First-principles data

Mo1 Nb3 Ru2 (space group P4/mmm, no. 123) by PBEsol -> min. optical phonon freq. at Γ (imag. as negative) 89.50 1/cm
As1 B3 P1 Sb1 (space group Cm, no. 8) by PET-OMAD-S (machine-learned potential) -> min. optical phonon freq. at Γ (imag. as negative) 138.0 1/cm, lattice thermal conductivity at 300 K, averaged over x, y and z 137.9 W/(m·K), isotopically pure lattice thermal conductivity κ_pure at 300 K, averaged over x, y and z 154.1 W/(m·K)
As1 Nb3 (space group Pm-3n, no. 223) by PBEsol -> min. optical phonon freq. at Γ (imag. as negative) 141.4 1/cm
In1 Li1 Sc2 (space group Cmcm, no. 63) by PBEsol -> min. optical phonon freq. at Γ (imag. as negative) 37.51 1/cm
Ga1 Mg1 Y1 Zn2 (space group I-4m2, no. 119), keeping the MgYZn₂Pb lattice by HSE06 -> min. optical phonon freq. at Γ (imag. as negative) 63.97 1/cm
Mn3 Mo1 (space group Immm, no. 71), -1.6% equibiaxial strain in (001) by PBEsol -> min. optical phonon freq. at Γ (imag. as negative) 138.8 1/cm
wurtzite CdS (space group P63mc), -1.5% uniaxial strain along [1-100] by Stillinger-Weber (force field) -> min. optical phonon freq. at Γ (imag. as negative) 96.28 1/cm
Ga2 Ta1 Zr3 (space group Fmm2, no. 42) by MACE-MPA-0 (machine-learned potential) -> min. optical phonon freq. at Γ (imag. as negative) 50.52 1/cm
Hg1 Se1 (space group P3₂21, no. 154), -2.25% uniaxial deformation along [1-100] by PBEsol -> min. optical phonon freq. at Γ (imag. as negative) 26.67 1/cm
Ga1 In2 Zr1 (space group I4/mmm, no. 139) by HSE06 -> min. optical phonon freq. at Γ (imag. as negative) 88.47 1/cm
Cs1 H2 N1 (space group Cm, no. 8), +1% equibiaxial strain in (100) by HSE06 -> min. optical phonon freq. at Γ (imag. as negative) 42.41 1/cm
Ir1 Sc5 (space group C2/m, no. 12) by PBEsol -> min. optical phonon freq. at Γ (imag. as negative) 92.93 1/cm
In2 Te5 (space group C2/m, no. 12), +1.5% uniaxial deformation along [010] by rVV10 -> min. optical phonon freq. at Γ (imag. as negative) 32.60 1/cm
Al3 As1 P2 (space group Imm2, no. 44), 2 GPa by r2SCAN -> min. optical phonon freq. at Γ (imag. as negative) 117.1 1/cm, lattice thermal conductivity at 300 K, averaged over x, y and z 54.28 W/(m·K), isotopically pure lattice thermal conductivity κ_pure at 300 K, averaged over x, y and z 54.28 W/(m·K)
BaRuAs (space group P4/nmm), +2% biaxial strain in the (001) plane, other dimensions held by HSE06 -> min. optical phonon freq. at Γ (imag. as negative) 61.28 1/cm
Au1 Ni1 Y1 Zn1 (space group R3m, no. 160), +2.25% (0001) biaxial strain, out-of-plane dimension fixed by r2SCAN -> min. optical phonon freq. at Γ (imag. as negative) 83.84 1/cm